PtSi [Pnma], free-standing 1.17 nm diameter [100] nanowire, 40 atoms per repeat, as Pt20Si20, 300 K, current along the wire / PBEsol on rescaled r2SCAN geometries (remark: not checked against measurements; partly reconstructed from the ideal cut) / conductance in the ballistic limit: 4.78 G₀ / area-normalized ballistic conductance: 0.348 ×10¹⁵ S/m² / area-normalized ballistic conductance relative to bulk: 0.772 / (σ/τ)/(σ/τ)_bulk at equal constant τ: 0.316
the reaction Ir(hfac)(CO)2(g) + 1/2 N2H4(g) → Ir(s) + 2 CF3CHO(g) + HCN(g) + 2 CO(g), hfac: hexafluoroacetylacetonate / ωB97M-V with measured sublimation enthalpies (remark: this method missed its lab check) / ΔrH(298 K): 2.04 eV
Ni(CH2CHCH2)2* → Ni(CH2CHCH2)(CH2CCH2)* + H* over Si-terminated NiSi2(111) in the presence of 2.6 N(CH3)2 per nm², supercell area of 1.15 nm² / rev-vdW-DF2 (remark: the barrier may be too low, as DFT didn't follow the whole path) / dTS(C-H), breaking bond: 1.70 Å / magnitude of the TS imaginary frequency with the slab atoms held fixed: 825 cm^-1 / net charge on the adsorbate at the saddle point (Bader partitioning): -1.42 e / ΔZPE‡ (forward): -0.18 eV
the gas-phase ligand exchange MoOCl4 + Ga(CH3)3 → MoO(CH3)Cl3 + Ga(CH3)2Cl / ωB97X-D3(BJ) / first reactant's reacting Mo–Cl bond length: 2.27 Å / Mayer bond order of the reacting Mo-Cl bond in the first reactant: 1.09 / net charge on the Mo atom in reactant 1 by Hirshfeld partitioning: 0.82 e / Ga–C bond length (reacting bond, second reactant): 1.97 Å / Mayer bond order of the reacting Ga-C bond in the second reactant: 1.03 / q(Ga) (Hirshfeld, second reactant): 0.52 e
Al vacancy near the pseudomorphic Al0.25Ga0.75N/GaN(0001) interface, 6.1 Å into the Al0.25Ga0.75N from interface 2, the N face, (000-1), of GaN against Al0.25Ga0.75N, at a site bonded to 4 N, Fermi level at the VBM of GaN, against fcc Al / DFT-HSE06 (remark: one site in one model; a broken-symmetry spin state; a hybrid's energy for a metal is a doubtful reference; not checked against measurements) / defect formation energy E_f for q = +1: 9.08 eV
β-Si3N4(0001) surface with 6.0 NH2 groups and 6.0 NH groups per nm², etch step (*N)2(*NH)SiH + HF(g) → (*N)2(*NH)SiF + H2(g) (HF replacing H), cell area 1.50 nm² / HSE06-D3(BJ)//r2SCAN+rVV10 with a CCSD(T) cluster correction (remark: not checked against measurements) / initial-state adsorption energy Ead (negative for binding): -0.72 eV
α-cristobalite SiO2(101) surface with 4.9 single silanol groups per nm², V atom (in C6H13O3V; bonded to 3 O, and to 2 O of the surface) of the adsorbed product of the step O-VO(OiPr)2* + H → O-VO(OiPr)(OCMe2)* + H2 (earlier: VO(OiPr)3 binds at O-H and loses OiPr as iPrOH), areal coverage of 0.61 per square nanometer / r2SCAN+rVV10 (remark: the product may have lower forms) / smallest bond length d(V–O): 1.59 Å / d_max(V–O): 2.05 Å / shortest adsorbate–surface V–O distance: 1.88 Å / longest adsorbate–surface V–O bond: 2.28 Å / height above the topmost non-hydrogen atom of the adsorbate-free surface: 1.1 Å
the second intermediate in the aqueous cleavage of the Si-O bond of Si(CH2Cl)(CH3)2-OSiH3 (a cluster model of a silylated oxide or low-k film) by water, 3 further explicit waters, in pure water, associative path; at this point: adduct / B3LYP-D4/C-PCM / Si–O_LG distance (LG: leaving group): 1.909 Å